Computed values

At the r2SCAN on HSE06 geometries level, a fluorine dopant on a nitrogen site (FN) in hexagonal gallium mononitride (charge +1, spin 1/2, about Cs symmetry, nucleus: Ga with 4 N at 1.94 to 1.95 Å, 3.13 Å from the atom with the most spin, mean of 2 alike) (remark: this charge is never the stable one; the isotropic part lacks core polarization; in a test radical the isotropic part was over 25% off the all-electron value) shows an isotropic hyperfine parameter a(⁶⁹Ga) of 75.5 MHz and a dipolar hyperfine coupling T(⁶⁹Ga) (A∥ = A_iso + 2T) of 3.11 MHz.